DFT results

Task: estimate the r²SCAN+rVV10 result for an unsupported (-111) nanosheet comprising 6 cationic layers of m-Hf0.5Zr0.5O2 (P21/c) (Hf and Zr in alternate planes, with 2 H2O taken up on each face, doped with 1 Ti for Hf per 44 Å² cell, dopants in the second cation layer at the face with the higher vacuum level before doping) (remark: not checked against measurements).
Answer: avg. effective CN of Ti 6.0, mean titanium bond length ⟨d⟩ 2.019 Å, mean QTAIM charge of Ti 2.35 e and average change in the vectors between bonded atoms far from any dopant 0.01 Å